{"compound": "supported Ta_6 cluster on a single layer of MoSe₂", "system": "minimum-energy configuration found, non-reacted with the surface", "method": "PBEsol", "remark": "the same calculation in r2SCAN+rVV10 missed its lab check; a larger cell may hold a lower, longer shape; rests on an intact structure that is metastable against reacting with the surface", "detachment energy of one atom to an isolated adatom [eV]": 4.95}
{"compound": "low-density non-crystalline InGaZnO₄ (mass density 5.24 g/cm³)", "system": "O atom (neighbours Ga at 1.90 Å (which has 4 O), Ga at 1.95 Å (4 O), Zn at 2.11 Å (4 O), In at 2.27 Å (6 O)), defect-free quenched configuration #6, spectral broadening 1 eV, measured ZnO peak used as the energy calibration standard", "method": "LAK with a full core hole on r2SCAN geometries", "remark": "such values missed their lab check; a learned potential made the glass", "O K-edge absorption onset at a cross section of 0.25 Mb [eV]": 532.79, "E_centroid (O K-edge XAS, 528–548 eV) [eV]": 538.27, "O K-edge absorption peak energy (single peak) [eV]": 536.3}
{"compound": "bare tetragonal SrTiO3(001), TiO2-ended", "system": "recoil ejection of Sr from the surface, Sr recoil perpendicular to and away from the surface, site 1.85 Å below the outermost atom, 12 Sr–O surface bonds, cell area 1.21 nm², 0 K", "method": "RPBE on r2SCAN geometries", "remark": "not checked against measurements", "vertical dissociation energy for removing a neutral strontium atom at fixed geometry [eV]": 8.59}
{"compound": "rutile GeO2", "space_group": "P42/mnm", "system": "vanadium (V, which isn't a vacancy) on Ge's site, in its lowest form at each charge", "method": "HSE06", "remark": "the supercell may bias an open shell's anisotropy; not checked against measurements", "hydrostatic strain-induced shift in formation energy for charge state q = 0 at ΔV/V = -1.5% [meV]": 28, "hydrostatic strain-induced shift in formation energy for charge state q = 0 at ΔV/V = +1.5% [meV]": -25, "change in defect formation energy at -2% biaxial strain in the (001) plane for charge state 0 [meV]": 7, "change in defect formation energy at +2% biaxial strain in the (001) plane for charge state 0 [meV]": 14, "ΔEf (q = 0) at -1% strain under uniaxial stress along [100] [meV]": 0, "ΔEf (q = 0) at +1% strain under uniaxial stress along [100] [meV]": 1}
{"compound": "solid La(C11H21Si2)3 (C11H21Si2 has SMILES C[Si](C)(C)c1cc[c-]([Si](C)(C)C)c1)", "system": "molecular crystal, P21/c symmetry, primitive-cell Z = 4, hypothetical structure with the Y analogue as template", "method": "r2SCAN-D4//rev-vdW-DF2", "remark": "the same calculation in rev-vdW-DF2 missed its lab check on differences between like compounds", "static sublimation energy without vibrational contributions [kJ mol⁻¹]": 150.5, "heat of sublimation at 298 K (approximated as static energy − 2RT) [kJ mol⁻¹]": 145.5, "D4 contribution to ΔE_sub (static) [kJ mol⁻¹]": 120.0}
{"compound": "γ-InSe (R3m) with As on 6.25% of the Se sites (1.1×10²¹ cm⁻³)", "system": "bulk layered crystal, periodic array of neutral dopants, site beside 3 In (in its layer's lower half, along z), at the undoped r2SCAN+rVV10 lattice, site symmetry 3m, no spin-orbit coupling", "method": "TASK on r2SCAN+rVV10 geometries", "remark": "not checked against measurements; another form is close in energy, and other methods may prefer it", "number of mobile holes per impurity atom": 1}
{"compound": "reaction Ru(tmm)(CO)3* → Ru(tmm)(CO)2* + CO* on Ru(10-15) precovered with 11.8 H per nm²", "system": "1.69 nm² cell, tmm: trimethylenemethane", "method": "harmonic transition-state theory on rev-vdW-DF2", "remark": "this method missed its lab check on clean surfaces' barriers; may be too fast, as any rise to the separated fragments isn't counted", "base-10 logarithm of the reaction probability per incident gas molecule at 300 °C, if not blocked by the layer": 0.0}
{"compound": "α-cristobalite SiO₂(101) surface with 4.9 single silanol groups per nm²", "system": "C atom (in C8H21HfN2O2; bonded to 3 H and N; one of 2 alike) of the adsorbed product of the step O-Hf(NEtMe)3* + glycol → O-Hf(NEtMe)2(OCH2CH2OH)* + HNEtMe (earlier: Hf(NEtMe)4 binds at O-H and loses NEtMe as HNEtMe), adsorbate coverage of 0.61 per nm²", "method": "PBEsol ΔSCF on r2SCAN+rVV10 geometries", "remark": "not checked against measurements; the product may have lower forms", "C 1s core-level shift (CLS) vs. C bonded to 3 H and N in gas-phase TEMAH, averaged over 4 such atoms [eV]": 0.13}